- Cs2CuAuBr6 (I4/mmm): PBEsol hole effective mass m_h* harmonically averaged over directions 0.261 m0, shear modulus (VRH average) 8.43 GPa, VRH-averaged elastic modulus E 21.50 GPa, elastic stiffness coefficient c11 31.36 GPa, elastic stiffness coefficient c12 14.47 GPa
- HfZr5Au2N2 (I4/mmm): HSE06 theoretical band gap E_g 0.00 eV
- Be8S7O (Imm2): HSE06 median energy of optical transitions 8.888 eV, enthalpy of mixing ΔH_mix from the P42/mnm end members BeO and BeS 107.8 meV/atom
- HfTi4MoN6 (C2/m), (110) surface, 8.6 Å film: HSE06 theoretical band gap E_g 0.00 eV
- Pd3CuIn2 (P4/mmm), (110) slab, 9.2 Å thick film: PBEsol surface formation energy 1.05 J/m2
- Ti3W2Zn, film, in (110) orientation,, thickness ~9 Å, Zr replacing the outermost Ti atoms: HSEsol theoretical band gap E_g 0.00 eV
- Cu4Al (P21/m), (010) slab, 8.3 Å thick film: MACE-MPA-0 (machine-learned potential) surface formation energy 1.29 J/m2
- BaLaSb (I4/mmm): r2SCAN a-axis length 5.002 angstrom, c-axis length 18.54 angstrom
- Ca4YSe5 (I4/m): r2SCAN a-axis length 9.305 angstrom, c-axis length 5.873 angstrom
- WPt2Ni, film, in (100) orientation,, ~10 Å thick ({110} of the parent tetragonal lattice), outermost Ni replaced by Co: HSE06 DOS within ~0.2 eV of E_F 0.421 states/eV per atom, DOS spin polarization near E_F -7.95 %, highest spin magnetic moment among all atomic sites 2.043 μB
- CoNi5Ge2 (Pbam): HSE06 DOS within ~0.4 eV of E_F 0.258 states/eV per atom, DOS spin polarization near E_F 31.53 %, highest spin magnetic moment among all atomic sites 1.572 μB
- Hf6NO (R-3): r2SCAN DOS within ~0.4 eV of E_F 0.478 states/eV per atom
- URh2Ge2 (P4/nmm), (100) surface, 6.2 Å film: rVV10 (remark: not the ground state; doubtful: it includes the strain energy of another functional's geometry) surface formation energy 1.48 J/m2
- Hf8C3N4 (C2/m), Sn substituting for Hf (next to 1 C and 4 N), 1 in 16: PET-MAD-S 1.6 (machine-learned potential) substitution energy E_sub 4.63 eV
- VRh (P2/m), (001) surface, 6.5 Å film: r2SCAN vacuum work function 4.77 eV
- TiAuZn2 (P4/mmm): PBEsol DOS within ~0.4 eV of E_F 0.850 states/eV per atom
- chalcopyrite-type BeSiP2: HSE06 bulk modulus B_0 101 GPa
- SrMgAg2In2 (P-3m1): PET-OMat-S (machine-learned potential) bulk modulus B_0 41 GPa
- V, (111) film, about 8 Å thick, with Ta for the outermost V: PBEsol ⟨d_NN⟩ 2.489 angstrom, thickness d from the bottommost to the topmost atom 6.668 angstrom, nearest-neighbor distance between a substituted site and the rest of the film 2.518 angstrom
- YScTa2O8 (P2): r2SCAN V/N 12.2 A^3/atom
- MnBiS2Cl (Pnma), (010) surface, 3.8 Å film: HSE06 (remark: not the ground state) electron affinity χ 3.77 eV
- GeSiO4 (Pmmm), F substituting for O (next to 3 Ge), 1 in 32: r2SCAN (remark: doubtful) substitution energy E_sub 2.84 eV
- TiVInC (P63mc): PBEsol (remark: without LO-TO splitting) highest optical phonon frequency at Γ 678 1/cm
- Ti4Mn4VFe3Al4 (P-43m): r2SCAN (remark: doubtful: two programs disagree under PBEsol) extinction coefficient at 589 nm 2.859, extinction coefficient at 193 nm 1.960
- ZrNb2CN2 (P-3m1), (10-10) slab, 8.2 Å thick film: TM (remark: doubtful: it includes the strain energy of another functional's geometry) surface formation energy 2.71 J/m2
- V5Pt4Ni (P4/mmm): PET-OMat-S (machine-learned potential) (remark: without LO-TO splitting) highest optical phonon frequency at Γ 283 1/cm
- Y4Al3FeI4 (Cm): rev-vdW-DF2 average nearest-neighbor distance around Al (CN = 3) 2.464 angstrom, average nearest-neighbor distance around Fe (CN = 3) 2.354 angstrom
- Pd3AgCu2 (P4/mmm): r2SCAN a-axis length 2.955 angstrom, c-axis length 9.754 angstrom
- Ti2ZrMoC4 (R3m), neutral V_C center (next to 3 Mo and 3 Ti), supercell of 32 atoms: BLYP (remark: doubtful: the average over energy may be far from the value at the Fermi level itself, and can even change the other way) DOS within ~0.4 eV of E_F 0.301 states/eV per atom
- La2Pd2Al3GaGe2 (C2): vdW-DF-C09 (remark: doubtful: it includes the strain energy of another functional's geometry) enthalpy of mixing ΔH_mix from the Imm2 end members LaPdGa2Ge and LaPdAl2Ge 9.019 meV/atom
- Hg2ZnSeTe2 (Cm), (010) slab, 8.8 Å thick film: HSE03 electron affinity χ 4.07 eV
- Sr2NbO4 (I4/mmm), (100) slab, 10.0 Å thick film: LDA (remark: doubtful: it includes the strain energy of another functional's geometry) surface formation energy 1.18 J/m2